{"compound": "Ba2CaBi2", "space_group": "Cmc21", "system": "O substituting for Bi, site 4a at 0 0.18 0.74, in the growth that favours it most", "method": "r²SCAN+rVV10 with HSE06 band edges", "formation energy (charge +1, Fermi level at VBM) [eV]": 1.23, "formation energy (charge 0, Fermi level at VBM) [eV]": 2.21, "formation energy (charge -1, Fermi level at VBM) [eV]": 3.84}